Simulation summary

Calculations on TaPd7Pt4 [#2] with DFT (r2SCAN) yield a field gradient Vzz (Ta) of -13.8 ×10²¹ V/m², a field gradient's asymmetry (Ta) of 0.80, a quadrupole coupling size (Ta) of 1056 MHz and a highest NQR line (Ta) of 211 MHz. With DFT (r2SCAN), we obtain for BaNb2O6 [#55] a distance to the next valence band of 0.00 eV. With DFT (r2SCAN), we obtain for LaRhAs2 [#166] a field gradient Vzz (La) of 5.08 ×10²¹ V/m², a field gradient's asymmetry (La) of 0.00, a quadrupole coupling size (La) of 25.3 MHz, a highest NQR line (La) of 5.42 MHz, a field gradient Vzz (Rh) of -1.35 ×10²¹ V/m² and a field gradient's asymmetry (Rh) of 0.00. With r2SCAN+rVV10, we obtain for Nb2NiSe4S2 [#12] a field gradient Vzz (Ni) of -8.51 ×10²¹ V/m², a field gradient's asymmetry (Ni) of 0.29, a quadrupole coupling size (Ni) of 33.4 MHz, a highest NQR line (Ni) of 16.9 MHz, a field gradient Vzz (Nb) of 4.20 ×10²¹ V/m² and a field gradient's asymmetry (Nb) of 0.65. With DFT (r2SCAN), we obtain for CaCo2Ga2B [#123] a volume of 14.1 Å³ per atom. Calculations on BaYMn2O5 [#129] with r2SCAN+U yield a plasma frequency of 1.03 eV, a rms Fermi velocity of 2.60 ×10⁵ m/s, a resistivity times mean free path of 126 ×10⁻¹⁶ Ω m², a lowest plasma frequency of 0.06 eV, a highest plasma frequency of 1.26 eV and a resistivity times mean free path along best axis of 84.4 ×10⁻¹⁶ Ω m². Calculations on C30H24O4P2 [#2] with r2SCAN+rVV10 yield an electrons per atom (filled shells, O 2p) of 4.8 and a band centre from the valence band top (filled shells, O 2p) of -3.20 eV. With r2SCAN+rVV10, we obtain for Cs6WP4 [P63mc] an energy above hull of 0.0 meV/atom, a cohesive energy of 3.04 eV/atom, a density of 4.31 g/cm³ and a formation energy with spin-orbit coupling of -0.560 eV/atom. Calculations on Co2PS3 [#4] with DFT (r2SCAN) yield a magnetic moment of 0.17 μB per atom. With r2SCAN+rVV10 shifted to the HSE06 gap, we obtain for CsKCeS3 [#15] a refractive index at 589 nm (perpendicular to the bc plane) of 2.13, a refractive index at 589 nm (along c) of 2.48 and a refractive index at 589 nm (along b) of 2.52. With DFT (r2SCAN), we obtain for GdMgGa [P-62m] a formation energy of -0.54 eV per atom. With r2SCAN+rVV10, we obtain for Sr3BiAs [P21/c] a nearest neighbours (Sr–As) of 3.04 Å and a nearest neighbours (Sr–Bi) of 3.38 Å. Calculations on ErPaN2Se [#107] with DFT (r2SCAN) yield an electrons per atom (filled shells, N 2p) of 3.8, a band centre from the valence band top (filled shells, N 2p) of -2.31 eV, an electrons per atom (filled shells, Se 4p) of 4.7 and a band centre from the valence band top (filled shells, Se 4p) of -1.72 eV. With r2SCAN+rVV10, we obtain for GeSiSe3 [#162] a reflectance (450 nm) of 31 %, a reflectance (550 nm) of 35 %, a reflectance (633 nm) of 33 % and a reflectance (650 nm) of 32 %. Calculations on Hf2Mo2C3 [C2/m] with DFT (r2SCAN) yield a quadrupole coupling size (Mo) of 5.82 MHz and a highest NQR line (Mo) of 1.74 MHz. With DFT (r2SCAN), we obtain for RbMgH2F [#123] a r2SCAN gap without the coupling of 3.39 eV. Calculations on Sr2MnRuO6 [#87] with r2SCAN+U yield an elastic constant (C11) of 295 GPa, an elastic constant (C12) of 98.0 GPa, an elastic constant (C13) of 115 GPa, an elastic constant (C33) of 190 GPa, an elastic constant (C44) of 76.7 GPa and an elastic constant (C66) of 96.2 GPa. Calculations on CaAu4Si2 [#65] with DFT (r2SCAN) yield an elastic constant (C44) of 35.2 GPa, an elastic constant (C55) of 10.7 GPa and an elastic constant (C66) of 37.7 GPa. With DFT (r2SCAN), we obtain for URuAl [#189] a reflectance (450 nm) of 54 %, a reflectance (550 nm) of 55 %, a reflectance (633 nm) of 56 % and a reflectance (650 nm) of 56 %. Calculations on ThCuSi [#187] with DFT (r2SCAN) yield a width of hyperbolic range of 0.00 eV and a mean interband ε2 from 800 to 2500 nm of 19. With DFT (r2SCAN), we obtain for the 121Sb Mössbauer spectrum of La2Rh4Sn3Sb [#115] an isomer shift against InSb (Sb) of 1.86 mm/s, a quadrupole coupling (Sb) of 5.78 mm/s, a field gradient Vzz (Sb) of -13.2 ×10²¹ V/m² and a field gradient's asymmetry (Sb) of 0.00. Calculations on Fr2KYI6 [#225] with r2SCAN+rVV10 yield an electron effective mass of 1.40 electron masses. With DFT (r2SCAN), we obtain for BiTi4S8 [#5] a mean Bader charge (Bi) of 1.51 e, a mean Bader charge (Ti) of 1.75 e and a mean Bader charge (S) of -1.06 e. With DFT (r2SCAN), we obtain for ZrSiAs [#62] a reflectance (450 nm) of 49 %, a reflectance (550 nm) of 47 %, a reflectance (633 nm) of 45 % and a reflectance (650 nm) of 45 %.